Crystal & Space group & System & Theory & Remark & Result \\
\hline
h-BN & P63/mmc & Mg on B's site next to Si on B's site, at the measured lattice, charge 0 & r2SCAN & - & Q_N (Bader, single atom at r = 2.9 Å from the defect centre) -2.18 e; Q_N (Bader, single atom at r = 3.1 Å from the defect centre) -2.29 e; avg. Bader charge (3 B sites, 3.3 Å from defect center) 2.22 e; avg. Bader charge (3 B sites, 3.4 Å from defect center) 2.21 e; Q_N (Bader, single atom at r = 3.5 Å from the defect centre) -2.27 e; Q_B (Bader, single atom at r = 3.7 Å from the defect centre) 2.22 e \\
non-crystalline InGaZnO$_{4}$ carrying 6.9 OH per nm² of surface & - & N atom (in C4H13N2OZr; bonded to 2 C and Zr, and to Ga of the surface) of the adsorbed product of the step O-Zr(NMe2)3* + H2O → O-Zr(NMe2)2(OH)* + HNMe2 (earlier: Zr(NMe2)4 binds at O-H and loses NMe2 as HNMe2), θ = 0.86 nm⁻² & r2SCAN on r2SCAN+rVV10 geometries & one small patch, and a learned potential made the glass; the surface is metastable, as it has a lower form; the product may have lower forms & initial-state Bader charge of N (no core hole) -1.28 e; q$_{Bader}$(N) with the core hole (hole charge included) -1.21 e; core-hole-induced increase in the adsorbate's Bader electron count (overestimates CT) 0.25 \\